La-Mg-Au-Zn compound LaMgAuZn (#216), gold-197 Mössbauer spectra
functional: r2SCAN meta-GGA
ΔEQ(Au): 0.00 mm/s

Y-Mg-Rh-Au compound YMgRhAu (#216), gold-197 Mössbauer spectra
functional: r2SCAN meta-GGA
ΔEQ(Au): 0.00 mm/s

Y-Ag-Au compound Y2AgAu (#225), gold-197 Mössbauer spectra
functional: r2SCAN meta-GGA
ΔEQ(Au): 0.00 mm/s

CeAu2Cd (Fm-3m), 197Au Mössbauer spectrum
functional: r2SCAN meta-GGA
ΔEQ(Au): 0.00 mm/s

calcium lanthanum gold germanide (CaLaAuGe) (#216), gold-197 Mössbauer spectra
functional: r2SCAN meta-GGA
ΔEQ(Au): 0.00 mm/s

Ti-Cu-Au-Zn compound TiCuAuZn (#216), gold-197 Mössbauer spectra
functional: r2SCAN meta-GGA
ΔEQ(Au): 0.00 mm/s

Mg-Cu-Au-Ga compound MgCuAuGa (#216), gold-197 Mössbauer spectra
functional: r2SCAN meta-GGA
ΔEQ(Au): 0.00 mm/s

Hf-Au-In compound Hf6AuIn (#200), gold-197 Mössbauer spectra
functional: r2SCAN meta-GGA
ΔEQ(Au): 0.00 mm/s

ErAuPb (F-43m), 197Au Mössbauer spectrum
functional: r2SCAN meta-GGA
ΔEQ(Au): 0.00 mm/s

Y-Mg-Pt-Au compound YMgPtAu (#216), gold-197 Mössbauer spectra
functional: r2SCAN meta-GGA
ΔEQ(Au): 0.00 mm/s

Ba-Ca-Au compound BaCa3Au (#221), gold-197 Mössbauer spectra
functional: r2SCAN meta-GGA
ΔEQ(Au): 0.00 mm/s

La-Mg-Au-Ga compound LaMgAuGa (#216), gold-197 Mössbauer spectra
functional: r2SCAN meta-GGA
ΔEQ(Au): 0.00 mm/s

Y-Pt-Au compound Y2PtAu (#225), gold-197 Mössbauer spectra
functional: r2SCAN meta-GGA
ΔEQ(Au): 0.00 mm/s